First-principles data

## GaN (gallium nitride), Al substituting for Ga complexed with F substituting for N, lowest-energy structure taken separately for each charge
DFT-HSE06 results
remark: not checked against measurements
minimum principal component of the elastic dipole tensor, charge state +2, Fermi level at the valence band maximum (positive for expansion): 3.2 eV
intermediate principal value of the elastic dipole tensor (positive = expansive) for charge state +2, Fermi level at the VBM: 8.6 eV
most positive principal value of the elastic dipole tensor for charge state +2, Fermi level pinned at the VBM (positive for an expansive defect): 9.0 eV